DFT results

TM gives a Sb-on-As substitution (SbAs) in ScBaAs (P4/nmm) (1 in 8) a density of states within about 0.4 eV of the Fermi energy of 1.046 states/eV per atom.

LDA predicts that an Au-on-Co substitution (AuCo) (site 1 of 6) in Cu3Co11 (P-6m2) (9.09% Au) has a density of states within about 0.4 eV of the Fermi energy of 0.900 states/eV per atom, an electron spin polarization in an energy window around E_F of -56.08 %, a total spin moment per cell of 16.09 Bohr magnetons and a maximum site-projected spin moment of 1.698 Bohr magnetons.

r2SCAN+SOC predicts that a neutral Ba vacancy in BaPtP2 (P2/m) (32-atom cell) has a density of states within about 0.4 eV of the Fermi energy of 0.269 states/eV per atom.

r2SCAN gives Zn substituting for Ga (site 2 of 3) in MnGa6 (Cmcm) (1 in 24) a density of states within about 0.4 eV of the Fermi energy of 0.291 states/eV per atom.

revTPSS predicts that A15 RhCr3 has a density of states within about 0.4 eV of the Fermi energy of 1.434 states/eV per atom.

BEEF-vdW predicts that a neutral O interstitial defect (O_i) in ordered W0.625Mo0.375 (Pmm2) (32-atom cell) has a density of states within about 0.4 eV of the Fermi energy of 0.567 states/eV per atom.

r2SCAN+rVV10 predicts that an Ag-on-Pt substitution (AgPt) in Al2NiPt (I-4m2) (1 in 9) has a density of states within about 0.4 eV of the Fermi energy of 0.232 states/eV per atom.

HSE06 predicts that a neutral N interstitial (N_i) in Hf3CaN4 (P63/mmc) (48-atom cell) has a density of states within about 0.4 eV of the Fermi energy of 0.176 states/eV per atom.

r2SCAN+rVV10 predicts that RuW3Ta4 (Pmmm) has a density of states within about 0.4 eV of the Fermi energy of 0.466 states/eV per atom.

HSE06 predicts that BiSc2Y2Te3 (Cmmm) has a density of states within about 0.4 eV of the Fermi energy of 0.512 states/eV per atom, an arithmetic mean of the Voigt and Reuss shear moduli of 30.38 GPa, an isotropic Young's modulus in the Voigt–Reuss–Hill (VRH) scheme of 78.86 GPa, a mixing energy relative to Sc4BiTe3 and Y4BiTe3 in the Cmmm structure of 23.91 meV atom⁻¹, an isotropic Poisson ratio (VRH) of 0.298 and a polycrystalline P-wave velocity of 4.046 km/s.

HSE12+SOC gives a neutral Nb-site vacancy (VNb) in Nb2ScSi2 (P4/mbm) (30-atom cell) a density of states within about 0.4 eV of the Fermi energy of 0.363 states/eV per atom.

AM05 gives Al2Ir2Mn3Ti (P-4m2) (remark: doubtful) a density of states within about 0.4 eV of the Fermi energy of 0.591 states/eV per atom, an electron spin polarization in an energy window around E_F of 76.05 % and a maximum site-projected spin moment of 2.749 Bohr magnetons.

r2SCAN+D3(BJ) predicts that Al4Zn3La2Mg (P-4m2) has a density of states within about 0.4 eV of the Fermi energy of 0.312 states/eV per atom.

PBEsol gives a P-on-N substitution (PN) in AuBa8N2 (P-1) (1 in 6) a density of states within about 0.4 eV of the Fermi energy of 0.968 states/eV per atom.

HSE06 gives ThHg3 (P63/mmc) a density of states within about 0.4 eV of the Fermi energy of 0.443 states/eV per atom.

MS1 predicts that a neutral Mo-on-Ta antisite (site 1 of 2) in Ta2MoAlN2 (P4/nmm) (48-atom cell) has a density of states within about 0.4 eV of the Fermi energy of 0.311 states/eV per atom.

PBEsol predicts that CuPb2 (Fm-3m) (remark: doubtful) has a density of states within about 0.4 eV of the Fermi energy of 0.584 states/eV per atom.

LDA predicts that a Be-on-Ru substitution (BeRu) in CsCl-type ruthenium monoaluminide (1 in 16) has a density of states within about 0.4 eV of the Fermi energy of 0.701 states/eV per atom.

LDA gives ScHf3As2 (P-4m2) (remark: doubtful) a density of states within about 0.4 eV of the Fermi energy of 0.634 states/eV per atom.

PBEsol gives MnCuIn2S4 (I-42m) a density of states within about 0.4 eV of the Fermi energy of 0.337 states/eV per atom, an electron spin polarization in an energy window around E_F of -63.94 % and a maximum site-projected spin moment of 3.704 Bohr magnetons.

r2SCAN+rVV10 predicts that Hf substituting for Zr (16-fold site) in Zr4CuN2 (P21/m) (1 in 16) has a density of states within about 0.4 eV of the Fermi energy of 0.459 states/eV per atom.

vdW-DF-C09 predicts that Re2Hf (P63/mmc) has a density of states within about 0.4 eV of the Fermi energy of 0.865 states/eV per atom.

r2SCAN gives V11W2 (R-3m) a density of states within about 0.4 eV of the Fermi energy of 0.870 states/eV per atom.

PBEsol gives a neutral O interstitial (O_i) in RuTiBa2O6 (P4/mmm) (30-atom cell) (remark: doubtful: the cells may be in different spin or electronic states, so their differences needn't come from the stated change) a density of states within about 0.4 eV of the Fermi energy of 0.310 states/eV per atom, a total spin moment per cell of 0.128 Bohr magnetons and a maximum site-projected spin moment of 0.835 Bohr magnetons.